Calculated properties

We ran r2SCAN on r2SCAN+rVV10 geometries on a surface N atom (bonded to H and 2 Si; accepting an H bond from O, donating an H bond to O; 1.4 Å below the surface's top heavy atom; one of 9 alike) of β-Si3N4(0001) termination carrying 6.0 OH + 6.0 NH per nm² (remark: the surface is metastable, as it has a lower form) and found that its Bader charge of N (ground state) is -1.98 e and its Bader charge of N (with the core hole, counting its charge) is -1.58 e.
We ran r2SCAN meta-GGA on an aluminum-site vacancy (VAl) in wurtzite AlN (q = -3) and found that its Bader charge of N (mean over 3 atoms 2.1 Å from the defect's centre) is -2.32 e, its Bader charge of N (one atom 2.4 Å from the defect's centre) is -2.35 e, its Bader charge of Al (mean over 3 atoms 3.0 Å from the defect's centre) is 2.39 e and its Bader charge of Al (mean over 9 atoms 3.1 Å from the defect's centre) is 2.40 e.